Relaxed structures from a DFT study of interstitial Cu at the coherent twin boundary on (111) in GaP (F-43m); a rotation twin

They can include metastable forms, forms that only their symmetry keeps from distorting, and reference structures, such as a clean host or a free molecule. Many lattices were held, and may come from another functional. Learned potentials proposed many of the starting structures, and made any amorphous part.

A periodic cell with the fault and a point defect at one site (1 Cu, 144 Ga and 144 P atoms, charge +1), relaxed in r2SCAN:
289
Lattice="11.5961 -6.695 0 0 13.3901 0 0 0 37.8991" pbc="T T T"
P 9.665 -3.352 2.348
P 3.866 -0.004 2.347
P 7.732 -0.005 2.347
P 1.935 3.343 2.348
P 5.799 3.343 2.347
P 9.665 3.343 2.347
P 0.002 6.69 2.347
P 3.867 6.69 2.347
P 7.733 6.691 2.347
P 1.934 10.038 2.348
P 5.8 10.039 2.347
P 0.001 13.385 2.349
Ga 5.799 -1.119 3.128
Ga 9.665 -1.12 3.129
Ga 0.002 2.227 3.129
Ga 3.867 2.227 3.129
Ga 7.732 2.227 3.127
Ga 1.935 5.575 3.129
Ga 5.801 5.575 3.128
Ga 9.665 5.574 3.129
Ga 0.002 8.921 3.128
Ga 3.867 8.922 3.127
Ga 7.733 8.922 3.129
Ga 1.935 12.27 3.129
P 5.797 -1.12 5.5
P 9.665 -1.121 5.502
P 0.002 2.226 5.502
P 3.868 2.226 5.502
P 7.732 2.226 5.499
P 1.934 5.575 5.501
P 5.802 5.575 5.5
P 9.665 5.573 5.502
P 0.002 8.918 5.5
P 3.867 8.921 5.499
P 7.731 8.921 5.501
P 1.934 12.268 5.502
Ga 7.73 -2.235 6.275
Ga 1.935 1.11 6.28
Ga 5.802 1.111 6.282
Ga 9.663 1.111 6.282
Ga 0.002 4.458 6.279
Ga 3.869 4.459 6.275
Ga 7.733 4.456 6.282
Ga 1.936 7.806 6.282
Ga 5.798 7.806 6.282
Ga 9.664 7.805 6.279
Ga 0.001 11.149 6.276
Ga 3.866 11.151 6.282
P 7.72 -2.232 8.648
P 3.878 4.463 8.648
P 0.001 11.136 8.649
P 1.934 1.107 8.655
P 5.802 1.111 8.655
P 9.661 1.109 8.656
P 0.001 4.456 8.655
P 7.733 4.453 8.655
P 1.937 7.805 8.655
P 5.796 7.806 8.655
P 9.665 7.803 8.654
P 3.866 11.147 8.655
Ga 9.649 -3.346 9.42
Ga 3.87 -0.009 9.428
Ga 7.731 -0.006 9.449
Ga 1.95 3.349 9.42
Ga 5.801 3.34 9.448
Ga 9.664 3.339 9.449
Ga 0.001 6.691 9.428
Ga 3.867 6.689 9.448
Ga 7.729 6.686 9.428
Ga 1.935 10.034 9.449
Ga 5.799 10.035 9.449
Ga 0.001 13.364 9.42
P 9.619 -3.329 11.82
P 3.912 -0.034 11.813
P 7.737 -0.005 11.835
P 5.799 3.333 11.834
P 9.658 3.342 11.835
P 1.98 3.365 11.82
P 0.001 6.738 11.813
P 3.861 6.69 11.834
P 7.687 6.662 11.813
P 1.939 10.037 11.835
P 5.798 10.028 11.835
P 0.001 13.328 11.821
Cu 0 2.223 11.876
Ga 5.812 1.11 12.643
Ga 9.656 1.117 12.643
Ga 7.727 4.443 12.643
Ga 1.942 7.812 12.643
Ga 5.786 7.805 12.643
Ga 3.87 11.138 12.643
Ga 7.676 -2.209 12.68
Ga 2.042 1.044 12.679
Ga 3.922 4.487 12.68
Ga 0.001 4.581 12.678
Ga 9.556 7.739 12.679
Ga 0 11.085 12.68
P 7.731 -2.24 15.025
P 1.945 1.1 15.021
P 5.802 1.106 15.003
P 9.664 1.112 15.003
P 0.001 4.469 15.02
P 3.867 4.455 15.025
P 7.728 4.453 15.003
P 1.933 7.806 15.003
P 5.796 7.801 15.003
P 9.654 7.796 15.021
P 3.87 11.148 15.003
P 0 11.15 15.026
Ga 5.793 -1.121 15.808
Ga 9.66 -1.111 15.811
Ga 0.001 2.224 15.787
Ga 3.879 2.22 15.812
Ga 7.731 2.223 15.803
Ga 1.938 5.583 15.812
Ga 5.804 5.575 15.808
Ga 9.654 5.561 15.812
Ga 0.001 8.912 15.808
Ga 3.866 8.918 15.803
Ga 7.719 8.915 15.812
Ga 1.943 12.255 15.812
P 0 2.223 18.149
P 5.798 -1.123 18.165
P 9.663 -1.121 18.167
P 3.868 2.223 18.167
P 7.731 2.224 18.161
P 1.934 5.573 18.167
P 5.8 5.572 18.166
P 9.662 5.57 18.168
P 0 8.918 18.166
P 3.866 8.919 18.162
P 7.729 8.918 18.167
P 1.935 12.264 18.168
Ga 9.664 -3.356 18.952
Ga 3.867 -0.009 18.961
Ga 7.729 -0.006 18.959
Ga 1.933 3.339 18.952
Ga 5.801 3.34 18.958
Ga 9.663 3.337 18.958
Ga 0.001 6.687 18.96
Ga 3.868 6.689 18.959
Ga 7.73 6.687 18.961
Ga 1.934 10.032 18.958
Ga 5.796 10.035 18.959
Ga 0 13.382 18.953
P 9.665 -3.354 21.312
P 3.866 -0.007 21.319
P 7.731 -0.006 21.317
P 1.932 3.34 21.312
P 5.799 3.341 21.317
P 9.663 3.341 21.317
P 0.001 6.689 21.318
P 3.866 6.689 21.317
P 7.731 6.689 21.319
P 1.933 10.036 21.317
P 5.798 10.036 21.317
P 0.001 13.385 21.313
Ga 7.732 -2.238 22.105
Ga 1.933 1.11 22.107
Ga 5.799 1.109 22.109
Ga 9.664 1.11 22.109
Ga 0 4.456 22.106
Ga 3.865 4.457 22.105
Ga 7.731 4.457 22.109
Ga 1.934 7.805 22.109
Ga 5.798 7.805 22.109
Ga 9.665 7.805 22.107
Ga 0 11.152 22.106
Ga 3.866 11.152 22.109
P 7.732 -2.238 24.467
P 1.933 1.11 24.467
P 5.799 1.11 24.469
P 9.664 1.11 24.469
P 0 4.457 24.467
P 3.865 4.457 24.467
P 7.731 4.457 24.469
P 1.933 7.805 24.469
P 5.799 7.805 24.469
P 9.665 7.805 24.468
P 0.001 11.153 24.467
P 3.866 11.152 24.469
Ga 5.799 -1.122 25.257
Ga 9.664 -1.122 25.257
Ga 0.001 2.226 25.257
Ga 3.865 2.226 25.257
Ga 7.731 2.226 25.258
Ga 1.933 5.573 25.257
Ga 5.798 5.573 25.257
Ga 9.664 5.573 25.257
Ga 0 8.921 25.257
Ga 3.866 8.921 25.258
Ga 7.732 8.921 25.257
Ga 1.933 12.269 25.257
P 5.799 -1.122 27.618
P 9.664 -1.122 27.619
P 0.001 2.226 27.619
P 3.866 2.226 27.619
P 7.731 2.226 27.62
P 1.933 5.573 27.619
P 5.798 5.573 27.618
P 9.665 5.573 27.619
P 0.001 8.921 27.619
P 3.866 8.92 27.62
P 7.732 8.92 27.619
P 1.933 12.268 27.619
Ga 9.664 -3.354 28.412
Ga 3.866 -0.006 28.411
Ga 7.731 -0.006 28.412
Ga 1.933 3.341 28.412
Ga 5.798 3.341 28.412
Ga 9.664 3.341 28.412
Ga 0 6.689 28.412
Ga 3.866 6.688 28.412
Ga 7.731 6.689 28.411
Ga 1.933 10.036 28.412
Ga 5.799 10.036 28.412
Ga 0.001 13.384 28.412
P 9.664 -3.353 30.788
P 3.866 -0.006 30.787
P 7.732 -0.005 30.788
P 1.934 3.342 30.788
P 5.799 3.342 30.788
P 9.664 3.342 30.788
P 0.001 6.69 30.788
P 3.866 6.69 30.788
P 7.732 6.689 30.787
P 1.934 10.037 30.788
P 5.799 10.037 30.788
P 0.001 13.385 30.788
Ga 5.799 -1.121 31.576
Ga 9.665 -1.121 31.576
Ga 0.001 2.227 31.576
Ga 3.866 2.226 31.576
Ga 7.732 2.226 31.576
Ga 1.934 5.574 31.576
Ga 5.799 5.574 31.576
Ga 9.665 5.574 31.576
Ga 0.001 8.922 31.576
Ga 3.867 8.921 31.576
Ga 7.732 8.921 31.576
Ga 1.934 12.269 31.576
P 5.799 -1.121 33.941
P 9.665 -1.12 33.941
P 0.001 2.226 33.941
P 3.867 2.227 33.941
P 7.732 2.227 33.941
P 1.934 5.574 33.941
P 5.799 5.574 33.941
P 9.665 5.574 33.941
P 0.001 8.922 33.941
P 3.867 8.922 33.941
P 7.732 8.922 33.941
P 1.934 12.269 33.941
Ga 7.733 -2.236 34.725
Ga 1.934 1.111 34.725
Ga 5.799 1.111 34.725
Ga 9.665 1.111 34.725
Ga 0.001 4.458 34.725
Ga 3.866 4.459 34.724
Ga 7.732 4.459 34.725
Ga 1.934 7.806 34.725
Ga 5.8 7.806 34.725
Ga 9.665 7.806 34.725
Ga 0.001 11.154 34.725
Ga 3.867 11.154 34.725
P 7.733 -2.236 37.093
P 1.934 1.111 37.093
P 5.8 1.111 37.093
P 9.666 1.111 37.093
P 0.002 4.459 37.093
P 3.867 4.459 37.093
P 7.732 4.459 37.093
P 1.935 7.807 37.093
P 5.8 7.807 37.093
P 9.666 7.806 37.094
P 0.002 11.154 37.094
P 3.868 11.154 37.093
Ga 9.666 -3.352 37.876
Ga 3.867 -0.004 37.875
Ga 7.733 -0.004 37.876
Ga 1.935 3.343 37.876
Ga 5.8 3.343 37.876
Ga 9.665 3.343 37.876
Ga 0.003 6.69 37.876
Ga 3.868 6.69 37.875
Ga 7.733 6.691 37.875
Ga 1.935 10.038 37.876
Ga 5.801 10.038 37.876
Ga 0.002 13.385 37.877

A periodic cell with the fault and a point defect at one site (1 Cu, 144 Ga and 144 P atoms, charge +1), relaxed in r2SCAN:
289
Lattice="11.5961 -6.695 0 0 13.3901 0 0 0 37.8991" pbc="T T T"
P 9.665 -3.353 2.352
P 3.867 -0.006 2.352
P 7.732 -0.006 2.352
P 1.934 3.342 2.352
P 5.799 3.342 2.353
P 9.665 3.342 2.352
P 0.001 6.689 2.353
P 3.867 6.689 2.352
P 7.732 6.689 2.352
P 1.934 10.037 2.352
P 5.799 10.037 2.353
P 0.001 13.384 2.353
Ga 5.799 -1.121 3.138
Ga 9.664 -1.122 3.138
Ga 0.001 2.226 3.138
Ga 3.866 2.226 3.138
Ga 7.732 2.226 3.137
Ga 1.934 5.574 3.137
Ga 5.8 5.574 3.138
Ga 9.664 5.573 3.138
Ga 0.001 8.921 3.138
Ga 3.866 8.921 3.138
Ga 7.732 8.921 3.137
Ga 1.934 12.269 3.137
P 5.799 -1.12 5.505
P 9.664 -1.12 5.505
P 0.001 2.228 5.505
P 3.866 2.228 5.505
P 7.731 2.228 5.505
P 1.933 5.575 5.505
P 5.799 5.575 5.505
P 9.665 5.576 5.505
P 0.001 8.923 5.505
P 3.866 8.923 5.505
P 7.731 8.923 5.505
P 1.933 12.27 5.505
Ga 7.732 -2.235 6.289
Ga 1.934 1.112 6.289
Ga 5.799 1.112 6.289
Ga 9.664 1.113 6.289
Ga 0.001 4.459 6.289
Ga 3.866 4.46 6.289
Ga 7.732 4.46 6.289
Ga 1.934 7.808 6.289
Ga 5.799 7.807 6.289
Ga 9.664 7.808 6.289
Ga 0.001 11.154 6.289
Ga 3.866 11.155 6.289
P 9.665 -5.581 8.657
P 3.867 -2.233 8.658
P 7.732 -2.234 8.657
P 1.934 1.114 8.658
P 5.8 1.114 8.658
P 9.665 1.114 8.657
P 0.001 4.462 8.657
P 3.867 4.462 8.658
P 7.732 4.462 8.657
P 1.934 7.809 8.657
P 5.8 7.809 8.657
P 0.001 11.156 8.657
Ga 5.8 -3.349 9.445
Ga 9.665 -3.349 9.445
Ga 0.001 -0.002 9.444
Ga 3.867 -0.001 9.445
Ga 7.733 -0.002 9.445
Ga 1.934 3.346 9.445
Ga 5.8 3.346 9.444
Ga 9.665 3.346 9.445
Ga 0.002 6.694 9.445
Ga 3.867 6.694 9.445
Ga 7.732 6.694 9.445
Ga 1.934 10.041 9.445
P 5.8 -3.347 11.828
P 9.665 -3.348 11.829
P 0 -0.001 11.828
P 3.867 0 11.829
P 7.734 -0.001 11.829
P 1.934 3.348 11.829
P 5.8 3.348 11.829
P 9.665 3.347 11.829
P 0.002 6.695 11.828
P 3.867 6.697 11.829
P 7.732 6.695 11.829
P 1.934 10.043 11.829
Ga 9.664 -5.579 12.612
Ga 3.867 -2.232 12.612
Ga 7.732 -2.232 12.612
Ga 1.933 1.116 12.607
Ga 5.801 1.115 12.608
Ga 9.665 1.116 12.612
Ga 0 4.464 12.612
Ga 3.867 4.465 12.607
Ga 7.733 4.464 12.612
Ga 1.934 7.812 12.612
Ga 5.8 7.812 12.612
Ga 0.001 11.158 12.612
P 9.664 -5.578 14.983
P 3.868 -2.232 14.984
P 7.734 -2.232 14.984
P 1.927 1.113 14.982
P 5.809 1.113 14.983
P 9.668 1.117 14.983
P 0 4.467 14.984
P 3.868 4.475 14.983
P 7.735 4.466 14.984
P 1.935 7.815 14.983
P 5.801 7.815 14.983
P 0.001 11.159 14.983
Ga 3.867 2.233 15.706
Ga 7.733 -4.462 15.769
Ga 11.592 -4.458 15.764
Ga 5.801 -1.12 15.765
Ga 9.663 -1.113 15.768
Ga 7.739 2.236 15.764
Ga 1.93 5.585 15.764
Ga 5.806 5.585 15.764
Ga 9.667 5.582 15.768
Ga 0.002 8.928 15.769
Ga 3.867 8.927 15.768
Ga 1.935 12.27 15.764
P 7.734 -4.461 18.142
P 11.585 -4.469 18.137
P 5.815 -1.122 18.139
P 9.667 -1.114 18.141
P 3.868 2.235 18.118
P 7.748 2.227 18.138
P 1.935 5.599 18.137
P 5.801 5.599 18.138
P 9.666 5.581 18.141
P 0.003 8.929 18.141
P 3.868 8.931 18.141
P 1.921 12.268 18.138
Ga 9.66 -3.342 18.932
Ga 3.868 -0.049 18.901
Ga 7.739 0 18.933
Ga 11.592 0.006 18.933
Ga 1.891 3.376 18.901
Ga 5.844 3.376 18.901
Ga 9.673 3.353 18.932
Ga 3.868 6.704 18.933
Ga 7.74 6.701 18.932
Ga 11.593 6.695 18.933
Ga 1.935 10.037 18.932
Ga 5.802 10.037 18.933
Cu 3.865 2.221 20.514
P 9.66 -3.35 21.301
P 5.809 -3.349 21.301
P 3.868 -0.029 21.317
P 7.747 -0.005 21.299
P 9.672 3.345 21.301
P 1.912 3.364 21.315
P 5.822 3.362 21.315
P 0.004 6.704 21.301
P 3.869 6.713 21.299
P 7.733 6.703 21.301
P 11.586 6.689 21.299
P 1.929 10.041 21.301
Ga 9.664 -5.576 22.108
Ga 7.734 -2.232 22.108
Ga 11.547 -2.2 22.124
Ga 1.893 1.093 22.137
Ga 5.843 1.092 22.137
Ga 9.669 1.119 22.108
Ga 3.867 4.514 22.136
Ga 7.784 4.493 22.124
Ga 1.933 7.814 22.107
Ga 5.804 7.813 22.108
Ga 3.869 11.097 22.125
Ga 0.003 11.157 22.108
P 9.667 -5.579 24.468
P 3.87 -2.231 24.477
P 7.736 -2.231 24.468
P 1.936 1.117 24.484
P 5.802 1.118 24.484
P 9.669 1.117 24.468
P 0.005 4.466 24.476
P 3.87 4.466 24.483
P 7.735 4.464 24.476
P 1.937 7.814 24.467
P 5.803 7.814 24.468
P 0.003 11.159 24.467
Ga 7.736 -4.462 25.264
Ga 11.593 -4.462 25.268
Ga 5.807 -1.12 25.268
Ga 9.664 -1.113 25.267
Ga 3.869 2.233 25.27
Ga 7.742 2.231 25.268
Ga 1.935 5.587 25.268
Ga 5.805 5.587 25.268
Ga 9.671 5.582 25.267
Ga 0.005 8.928 25.264
Ga 3.87 8.923 25.267
Ga 1.933 12.27 25.268
P 7.736 -4.464 27.623
P 1.938 -1.118 27.625
P 5.804 -1.117 27.625
P 9.669 -1.117 27.624
P 0.005 2.231 27.625
P 3.871 2.231 27.626
P 7.737 2.231 27.625
P 1.938 5.579 27.625
P 5.805 5.579 27.625
P 9.67 5.578 27.624
P 0.006 8.925 27.622
P 3.872 8.925 27.624
Ga 5.804 -3.349 28.422
Ga 9.668 -3.349 28.422
Ga 0.005 -0.001 28.422
Ga 3.871 -0.003 28.422
Ga 7.737 -0.001 28.422
Ga 1.937 3.347 28.422
Ga 5.805 3.347 28.422
Ga 9.671 3.346 28.422
Ga 0.005 6.695 28.422
Ga 3.872 6.694 28.423
Ga 7.738 6.695 28.422
Ga 1.938 10.04 28.422
P 5.804 -3.351 30.793
P 9.669 -3.351 30.794
P 0.006 -0.003 30.794
P 3.871 -0.004 30.793
P 7.737 -0.003 30.794
P 1.939 3.344 30.793
P 5.804 3.344 30.793
P 9.67 3.344 30.794
P 0.006 6.692 30.793
P 3.872 6.691 30.794
P 7.737 6.692 30.793
P 1.939 10.039 30.793
Ga 7.737 -4.467 31.586
Ga 1.939 -1.12 31.586
Ga 5.804 -1.119 31.586
Ga 9.669 -1.119 31.586
Ga 0.006 2.228 31.586
Ga 3.871 2.228 31.585
Ga 7.737 2.228 31.586
Ga 1.939 5.576 31.586
Ga 5.805 5.576 31.586
Ga 9.67 5.575 31.586
Ga 0.006 8.923 31.586
Ga 3.872 8.923 31.586
P 5.803 -1.122 33.946
P 9.668 -1.122 33.946
P 0.005 2.226 33.946
P 3.87 2.226 33.946
P 7.735 2.226 33.946
P 1.937 5.574 33.946
P 5.803 5.573 33.946
P 9.669 5.574 33.947
P 0.005 8.921 33.947
P 3.87 8.921 33.946
P 7.735 8.921 33.946
P 1.937 12.269 33.946
Ga 7.736 -2.237 34.735
Ga 1.938 1.11 34.735
Ga 5.803 1.11 34.734
Ga 9.668 1.11 34.734
Ga 0.005 4.458 34.735
Ga 3.87 4.458 34.734
Ga 7.736 4.458 34.735
Ga 1.938 7.805 34.735
Ga 5.803 7.805 34.735
Ga 9.668 7.805 34.734
Ga 0.005 11.153 34.735
Ga 3.87 11.153 34.734
P 7.734 -2.239 37.099
P 1.936 1.109 37.098
P 5.801 1.109 37.098
P 9.667 1.109 37.098
P 0.003 4.457 37.098
P 3.869 4.456 37.098
P 7.734 4.456 37.099
P 1.936 7.804 37.099
P 5.801 7.804 37.099
P 9.667 7.804 37.098
P 0.003 11.152 37.099
P 3.868 11.151 37.098
Ga 9.667 -3.355 37.885
Ga 3.869 -0.007 37.885
Ga 7.734 -0.007 37.885
Ga 1.936 3.341 37.885
Ga 5.801 3.341 37.886
Ga 9.667 3.34 37.885
Ga 0.003 6.688 37.886
Ga 3.869 6.688 37.885
Ga 7.734 6.688 37.885
Ga 1.936 10.036 37.885
Ga 5.801 10.036 37.886
Ga 0.003 13.383 37.886

A periodic cell with the fault and a point defect at one site (1 Cu, 144 Ga and 144 P atoms, charge +1), relaxed in r2SCAN:
289
Lattice="11.5961 -6.695 0 0 13.3901 0 0 0 37.8991" pbc="T T T"
Ga 9.664 -3.351 0.004
Ga 7.735 -0.004 0.002
Ga 5.8 3.344 0.005
Ga 9.663 3.342 0.002
Ga 0.001 6.694 0.002
Ga 3.868 6.694 0.002
Ga 7.729 6.691 0.002
Ga 1.934 10.038 0.005
Ga 5.801 10.038 0.002
P 9.665 -3.35 2.362
P 0.003 -0.001 2.356
P 3.866 -0.001 2.356
P 7.733 -0.002 2.361
P 1.934 3.344 2.356
P 5.8 3.346 2.362
P 9.665 3.345 2.361
P 0.001 6.693 2.361
P 3.867 6.693 2.361
P 7.732 6.693 2.361
P 1.934 10.04 2.362
P 5.8 10.04 2.361
Ga 5.799 -1.117 3.149
Ga 3.866 2.229 3.15
Ga 1.934 5.576 3.149
Ga 9.666 5.578 3.149
Ga 7.732 -4.465 3.152
Ga 1.935 -1.117 3.15
Ga 9.665 -1.118 3.152
Ga 0.002 2.229 3.15
Ga 7.733 2.23 3.152
Ga 5.8 5.578 3.152
Ga 0.001 8.925 3.153
Ga 3.867 8.925 3.152
P 7.732 -4.464 5.513
P 1.934 -1.116 5.511
P 5.799 -1.116 5.51
P 9.665 -1.116 5.513
P 0.002 2.231 5.511
P 3.867 2.231 5.511
P 7.733 2.231 5.513
P 1.934 5.578 5.51
P 5.8 5.578 5.513
P 9.666 5.579 5.51
P 0.002 8.926 5.513
P 3.867 8.926 5.513
Ga 9.665 -5.579 6.3
Ga 3.867 -2.232 6.3
Ga 7.732 -2.232 6.3
Ga 1.935 1.115 6.301
Ga 5.8 1.115 6.3
Ga 9.665 1.115 6.302
Ga 0.002 4.462 6.3
Ga 3.867 4.463 6.3
Ga 7.733 4.464 6.3
Ga 1.935 7.81 6.3
Ga 5.8 7.81 6.302
Ga 0.002 11.158 6.3
P 9.665 -5.579 8.662
P 3.867 -2.231 8.662
P 7.732 -2.231 8.662
P 1.934 1.116 8.662
P 5.799 1.116 8.662
P 9.665 1.116 8.663
P 0.002 4.463 8.662
P 3.867 4.463 8.662
P 7.733 4.464 8.662
P 1.934 7.81 8.662
P 5.8 7.811 8.663
P 0.002 11.159 8.662
Ga 5.799 -3.347 9.455
Ga 9.665 -3.347 9.454
Ga 0.002 0 9.455
Ga 3.867 0 9.455
Ga 7.732 0 9.455
Ga 1.934 3.348 9.455
Ga 5.8 3.348 9.455
Ga 9.665 3.348 9.455
Ga 0.002 6.695 9.455
Ga 3.867 6.695 9.455
Ga 7.733 6.696 9.455
Ga 1.934 10.043 9.455
P 5.799 -3.347 11.831
P 9.665 -3.347 11.831
P 0.002 0 11.831
P 3.867 0 11.831
P 7.732 0.001 11.831
P 1.934 3.348 11.831
P 5.8 3.348 11.831
P 9.665 3.348 11.831
P 0.001 6.695 11.831
P 3.867 6.695 11.831
P 7.732 6.696 11.831
P 1.934 10.043 11.831
Ga 9.665 -5.579 12.619
Ga 3.866 -2.231 12.619
Ga 7.732 -2.231 12.619
Ga 1.934 1.116 12.619
Ga 5.799 1.116 12.619
Ga 9.665 1.116 12.619
Ga 0.001 4.463 12.619
Ga 3.867 4.463 12.619
Ga 7.732 4.464 12.619
Ga 1.934 7.811 12.619
Ga 5.799 7.811 12.619
Ga 0.002 11.159 12.619
P 9.665 -5.579 14.984
P 3.867 -2.232 14.984
P 7.731 -2.231 14.984
P 1.934 1.116 14.984
P 5.799 1.117 14.984
P 9.665 1.116 14.984
P 0.001 4.464 14.984
P 3.867 4.464 14.984
P 7.732 4.464 14.984
P 1.934 7.811 14.984
P 5.799 7.812 14.984
P 0.001 11.159 14.984
Ga 7.732 -4.463 15.768
Ga 1.934 -1.115 15.768
Ga 5.799 -1.115 15.768
Ga 9.664 -1.116 15.768
Ga 0.001 2.232 15.768
Ga 3.866 2.232 15.768
Ga 7.732 2.232 15.768
Ga 1.934 5.579 15.768
Ga 5.799 5.58 15.768
Ga 9.664 5.58 15.768
Ga 0.001 8.927 15.768
Ga 3.866 8.927 15.768
P 7.731 -4.462 18.137
P 1.933 -1.115 18.137
P 5.799 -1.115 18.137
P 9.664 -1.115 18.137
P 0.001 2.232 18.137
P 3.866 2.232 18.137
P 7.732 2.233 18.137
P 1.933 5.58 18.137
P 5.799 5.58 18.137
P 9.664 5.58 18.137
P 0.001 8.927 18.137
P 3.866 8.927 18.137
Ga 5.798 -3.347 18.919
Ga 9.664 -3.347 18.919
Ga 0.001 0.001 18.919
Ga 3.866 0.001 18.92
Ga 7.731 0.001 18.92
Ga 1.933 3.348 18.92
Ga 5.798 3.348 18.919
Ga 9.664 3.348 18.92
Ga 0.001 6.695 18.919
Ga 3.866 6.695 18.92
Ga 7.731 6.696 18.92
Ga 1.933 10.043 18.919
P 5.798 -3.346 21.29
P 9.663 -3.346 21.29
P -0.001 0.001 21.291
P 3.865 0.001 21.291
P 7.73 0.001 21.291
P 1.932 3.349 21.291
P 5.797 3.349 21.29
P 9.663 3.349 21.291
P 0 6.696 21.29
P 3.865 6.696 21.29
P 7.73 6.696 21.291
P 1.932 10.044 21.29
Ga 9.663 -5.578 22.072
Ga 3.865 -2.23 22.072
Ga 7.731 -2.231 22.071
Ga 1.932 1.117 22.072
Ga 5.797 1.117 22.072
Ga 9.663 1.117 22.071
Ga -0.001 4.464 22.072
Ga 3.865 4.465 22.072
Ga 7.729 4.464 22.071
Ga 1.932 7.813 22.071
Ga 5.797 7.812 22.071
Ga 0 11.159 22.072
P 9.661 -5.577 24.445
P 3.864 -2.23 24.445
P 7.732 -2.231 24.444
P 11.594 -2.228 24.445
P 1.931 1.118 24.445
P 5.797 1.118 24.445
P 9.662 1.118 24.443
P 3.865 4.466 24.445
P 7.726 4.464 24.444
P 11.594 4.465 24.445
P 1.931 7.816 24.444
P 5.797 7.813 24.443
Ga 7.728 -4.463 25.226
Ga 11.594 -4.461 25.223
Ga 1.931 -1.114 25.222
Ga 5.8 -1.115 25.219
Ga 9.662 -1.112 25.226
Ga 3.864 2.234 25.223
Ga 7.731 2.232 25.226
Ga 11.593 2.233 25.226
Ga 1.931 5.585 25.219
Ga 5.796 5.584 25.226
Ga 9.659 5.579 25.219
Ga 3.865 8.928 25.226
P 11.594 -4.462 27.598
P 1.931 -1.115 27.598
P 5.809 -1.122 27.592
P 9.663 -1.111 27.599
P 3.864 2.233 27.598
P 7.732 2.23 27.599
P 11.591 2.232 27.599
P 1.931 5.595 27.592
P 5.795 5.584 27.599
P 9.65 5.574 27.592
P 3.867 8.927 27.599
P 7.726 8.925 27.599
Ga 5.797 -3.348 28.392
Ga 9.658 -3.345 28.371
Ga 3.88 -0.009 28.363
Ga 7.731 0.001 28.393
Ga 11.594 0.002 28.392
Ga 9.661 3.348 28.392
Ga 1.931 3.367 28.363
Ga 5.799 3.35 28.371
Ga 3.864 6.697 28.393
Ga 7.728 6.696 28.393
Ga 11.579 6.687 28.363
Ga 1.931 10.04 28.371
P 9.618 -3.322 30.757
P 3.911 -0.027 30.764
P 7.73 0.006 30.779
P 11.589 -0.003 30.778
Cu 1.93 1.116 30.825
P 9.668 3.344 30.779
P 1.931 3.402 30.764
P 5.841 3.373 30.757
P 3.87 6.692 30.779
P 7.729 6.701 30.779
P 11.548 6.667 30.763
P 1.931 9.991 30.757
P 5.791 10.039 30.778
Ga 11.486 -4.401 31.623
Ga 5.853 -1.148 31.624
Ga 9.658 -1.104 31.587
Ga 7.742 2.229 31.587
Ga 11.587 2.222 31.587
Ga 3.973 2.294 31.622
Ga 9.606 5.547 31.624
Ga 1.931 5.644 31.625
Ga 5.801 5.591 31.587
Ga 3.872 8.917 31.587
Ga 7.717 8.924 31.587
Ga 1.932 12.148 31.623
P 9.66 -1.116 33.947
P 7.734 2.231 33.947
P 5.802 5.578 33.947
P 0 8.92 33.947
P 3.866 8.92 33.947
P 7.727 8.926 33.947
P 11.585 -4.46 33.964
P 5.798 -1.119 33.969
P 3.877 2.235 33.964
P 1.932 5.576 33.969
P 9.664 5.577 33.969
P 1.933 12.259 33.964
Ga 1.933 1.114 34.731
Ga 9.663 1.114 34.746
Ga 5.798 7.808 34.746
Ga 7.736 -2.237 34.752
Ga 11.587 -2.225 34.755
Ga 5.811 1.116 34.755
Ga 11.593 4.448 34.755
Ga 3.874 4.471 34.755
Ga 7.726 4.458 34.752
Ga 1.933 7.814 34.752
Ga 9.65 7.812 34.755
Ga 3.869 11.143 34.755
P 7.733 -2.236 37.109
P 1.934 1.112 37.092
P 5.802 1.113 37.111
P 9.665 1.112 37.105
P 0 4.461 37.111
P 3.869 4.462 37.111
P 7.731 4.459 37.109
P 1.934 7.808 37.109
P 5.799 7.808 37.105
P 9.662 7.808 37.111
P 0.001 11.153 37.111
P 3.867 11.152 37.111
Ga 3.867 -0.003 37.895
Ga 1.935 3.343 37.895
Ga 0.002 13.387 37.895
